First-principles data

According to HISS, substitutional indium (In_Al) near the interface in an amorphous Al2O3-on-In3GaZn2O8 stack, both layers amorphous (4.5 Å into the amorphous Al2O3 from interface 2, at a site bonded to 5 O, Fermi level at the VBM of amorphous In3GaZn2O8, against tetragonal In and fcc Al) (remark: one site in one model; a hybrid's energy for a metal is a doubtful reference; not checked against measurements) has a formation energy for a defect charge of 0 of 4.22 eV.
According to r²SCAN, interstitial C near the interface of nitrided SiO2 on the polar faces of 4H-SiC (5.5 Å into the amorphous SiO2 from interface 1, the Si face, (0001), of 4H-SiC against nitrided SiO2, bonded to 1 O + 1 Si at charge +2, bonded to 1 O + 2 Si at charge -1, Fermi level at the VBM of 4H-SiC, against graphite) (remark: one site in one model; includes a wider rearrangement of the stack; the defect moves or rebonds away from this site; not checked against measurements) has a formation energy for a defect charge of -1 of 6.88 eV.
According to rev-vdW-DF2, Si/Ti-terminated Ti5Si3(0001) with adsorbed cyclo-CH2CH2CH2CHCHCH (remark: this method missed its lab check; the program warned about an electronic state) has a formation energy with CH4(g) and H2(g) as reference states of 3.79 eV.
At the rev-vdW-DF2 level, Rh(CH2CHCH) on Al/Rh-terminated RhAl(110) with 11.9 preadsorbed Al atoms/nm² (surface cell area 1.01 nm²) (remark: this method missed its lab check on clean surfaces) shows a formation energy relative to Rh(s), CH4(g) and H2(g) of 1.07 eV.
At the rev-vdW-DF2 level, Ru(cyclo[CCHCHCHCH]) on the mixed Al/Ru-terminated RuAl(110) surface (remark: this method missed its lab check; an adsorbate's ring lies on the surface, and has nearly left its metal) shows a formation energy relative to Ru(s), CH4(g) and H2(g) of 5.47 eV.
According to rev-vdW-DF2, Al(C2H5)3Br adsorbed on Al-terminated D023-ZrAl3(110) (remark: this method missed its lab check) has a formation energy referenced to solid Al and gas-phase HBr, CH4 and H2 of 1.68 eV.
According to r²SCAN+rVV10//rev-vdW-DF2, adsorbed C atom on I-precovered Mo(110), I precoverage 6.2 × 10¹⁴ cm⁻² (surface cell area 1.12 nm²) (remark: the same calculation in rev-vdW-DF2 missed its lab check on clean surfaces) has a formation energy with CH4(g) and H2(g) as reference states of 1.19 eV and an adsorption energy penalty vs. the clean surface (positive = weaker binding) of 0.25 eV.
At the optB88-vdW//rev-vdW-DF2 level, SiH3SiHSiH3 adsorbed on Si-terminated NiSi2(111) precovered with 5.2 CH2CHCH2 per nm² (1.15 nm² cell) (remark: the same calculation in rev-vdW-DF2 missed its lab check on clean surfaces; the surface itself rearranges; the layer has a lower arrangement that the search missed; the search may have missed a lower arrangement of the layer) shows a formation energy with SiH4(g) and H2(g) as reference states of 0.60 eV and an adsorption energy penalty vs. the clean surface (positive = weaker binding) of 1.49 eV.